Computed values

Formula, System, Functional, Remark, Isotropic hyperfine interaction constant of the ¹⁷O nucleus [MHz], ¹⁷O hyperfine coupling Axx (smallest-magnitude principal value) [MHz], Principal ¹⁷O hyperfine coupling constant of intermediate magnitude [MHz], Largest-magnitude principal value of the ¹⁷O hyperfine tensor [MHz]
InGaZnO4 in a low-density amorphous state at 5.24 g/cm³, "O atom (neighbours Ga at 1.89 Å (which has 4 O), In at 2.07 Å (5 O), In at 2.26 Å (4 O); 3.91 Å from the defect) at an O vacancy holding one H (charge 0; as H on metal; the missing O was bonded to 2 In and 2 Zn; nearest metals In at 2.1 Å, Zn at 2.4 Å, In at 2.4 Å, Zn at 2.6 Å and Ga at 4.1 Å)", r²SCAN, not checked against measurements; a learned potential made the glass; this form is never the stable one in HSE06, -64.0, -52.6, -52.9, -86.6